Simulation summary

1. NaBaVO4 [Cmcm]: hybrid DFT (HSE06) calculated lowest direct bandgap 5.44 eV
2. KBeSb [P6_3/mmc]: hybrid DFT (HSE06) calculated lowest direct bandgap 1.76 eV
3. Na5InS4 [P2_12_12]: r²SCAN+rVV10 calculated lowest direct bandgap 2.51 eV
4. BaSiO2S [P212121]: hybrid DFT (HSE06) calculated lowest direct bandgap 5.49 eV
5. Gd2MnFeO6 [P2_1/c]: r²SCAN+U+rVV10 calculated lowest direct bandgap 1.31 eV
6. HfTiO4 [P2/c]: hybrid DFT (HSE06) calculated lowest direct bandgap 5.03 eV, theoretical density 7.29 g/cm^3, E_hull (compound itself excluded from the hull) 27 meV per atom [measured: HfTiO4 (Pbcn): density = 7.21 g/cm³]
7. KNaLaNbO5 [P4/nmm]: hybrid DFT (HSE06) calculated lowest direct bandgap 5.12 eV
8. distorted perovskite SrHfS3: DFT (r2SCAN) calculated lowest direct bandgap 1.82 eV
9. RhPS4 [C2/m]: DFT-PBE calculated lowest direct bandgap 1.27 eV
10. MgMnN2 [Fd-3m]: DFT-PBE calculated lowest direct bandgap 0.89 eV
11. MnOF [P4_12_12]: r²SCAN+rVV10 calculated lowest direct bandgap 0.79 eV
12. Li9BN4 [C2/m]: hybrid DFT (HSE06) calculated lowest direct bandgap 3.05 eV, theoretical density 1.62 g/cm^3
13. Ge2S3I2 [P-3]: r²SCAN+D4 calculated lowest direct bandgap 2.70 eV
14. Lu2S3 [Pnma]: hybrid DFT (HSE06) calculated lowest direct bandgap 1.42 eV
15. TlCdI3 [R3c]: hybrid DFT (HSE06) calculated lowest direct bandgap 2.01 eV
16. BeCN2 [I-4m2]: DFT (r2SCAN) calculated lowest direct bandgap 4.61 eV